Task: estimate the PBEsol result for the band of the rock of SiH2 bonded to Cl and Si (mixed with the motion of the slab's own bonds; one mode per cell) at the reacting site after the step SiH2Cl2(g) → SiH2Cl* + Cl* (at the two atoms of one dimer (bare Si and bare Si)) on otherwise H-terminated Si(001)-2×1 (A_cell = 2.4 nm²) (remark: the product may have lower forms).
Answer: harmonic normal-mode frequency 456 cm^-1

Task: estimate the PBEsol at r2SCAN's lattice result for the B–Cu complex (B_Si–Cu_i) in α-quartz silica (charge +1, C1 symmetry, local vibrational mode: the 2nd highest of 3, mostly of atoms other than the defect's B, in a phonon gap) (remark: its lab check passed, but had no case like this).
Answer: mode frequency (harmonic) 931 cm^-1